First-principles data

| Crystal | Functional | Remark | Activation barrier from reactants adsorbed at infinite separation [eV] |
|---|---|---|---|
| reaction MoCp2Cl2* + AlH2* → MoCp2Cl* + AlH2Cl* on Mo(110) | r2SCAN+rVV10//rev-vdW-DF2 | the same calculation in rev-vdW-DF2 missed its lab check; the path may rise further; the barrier may be far too high, as the path may not begin at the reactant's lowest pose; only an estimate, as no saddle converged | 0.81 |